{"compound": "Cd2MnSeTe2", "space_group": "Imm2", "system": "under biaxial strain of -3% in the (001) plane, other dimensions fixed", "method": "LDA", "largest spin moment on one atom [μB]": 4.622}
{"compound": "EuRh6Si4 (europium rhodium silicide)", "space_group": "P-6m2", "method": "PBE+U", "largest spin moment on one atom [μB]": 6.670}